First-principles data

Within r2SCAN, tetragonal SrGa5 [I4/mmm] is found to have an avg. Bader charge (Sr) of 1.36 e and an avg. Bader charge (Ga) of -0.27 e. Within r2SCAN, tetragonal Ca2BN2 [I4/mmm] is found to have a magnetization of 0.11 T and a DOS spin polarization at EF of 74 %. Within r2SCAN, tetragonal YMn9Si4 [I4/mcm] is found to have an average Bader volume per Y atom of 16.0 Å³, an average Bader volume per Mn atom of 12.6 Å³ and an average Bader volume per Si atom of 16.6 Å³. trigonal Sc2MgRh3 [P-3m1] was studied in r2SCAN, where its E_f equals -0.93 eV/atom. tetragonal ZrTa4Ir5 [P4/mmm] was studied in r2SCAN, where its density of states at the Fermi level with spin-orbit coupling equals 0.80 per eV per atom and its cohesive energy with SOC equals 7.43 eV/atom. Within r2SCAN, AgBiMo2O8 [I-4m2] is found to have an effective hole mass parallel to the ab plane of 3.3 m_e and a hole eff. mass (c direction) of 4.8 m_e. Within r2SCAN, Sr2Rh4GaSb3 [P-4m2] is found to have a Sr 4d projected DOS at the Fermi level (states/eV per Sr atom) of 0.53, a Rh 4d projected DOS at the Fermi level (states/eV per Rh atom) of 0.75, a Ga 4s projected DOS at the Fermi level (states/eV per Ga atom) of 0.057, a Ga 4p projected DOS at the Fermi level (states/eV per Ga atom) of 0.59, a Sb 5s projected DOS at the Fermi level (states/eV per Sb atom) of 0.034 and a Sb 5p projected DOS at the Fermi level (states/eV per Sb atom) of 0.50. monoclinic Tl2Nb3Br9 [C2/m] was studied in r2SCAN+rVV10, where its effective mass of holes in the b direction equals 2.2 m_e, its hole effective mass at 5 degrees from the crystallographic a direction equals 3.9 m_e and its hole effective mass mh* at 5° from the (001) normal equals 18 m_e. orthorhombic MoMnB3 [Cmcm] was studied in r2SCAN, where its E_f equals -0.39 eV/atom. Within r2SCAN, CuBC4N4 [P-43m] is found to have a Cu 3d orbital occupancy per atom of 9.6, a DOS-weighted average of E − E_VBM over occupied Cu 3d states of -0.57 eV, a B 2p orbital occupancy per atom of 2.3, a DOS-weighted average of E − E_VBM over occupied B 2p states of -7.67 eV, a C 2p orbital occupancy per atom of 2.3 and a DOS-weighted average of E − E_VBM over occupied C 2p states of -4.76 eV. tetragonal Ca2Cu4Si3P [P4mm] was studied in r2SCAN, where its average Bader volume per Ca atom equals 12.7 Å³, its average Bader volume per Cu atom equals 14.3 Å³, its average Bader volume per Si atom equals 18.0 Å³ and its average Bader volume per P atom equals 21.7 Å³. tetragonal CoNiCu [P4/nmm] was studied in r2SCAN, where its D(EF) equals 0.65 per eV per atom.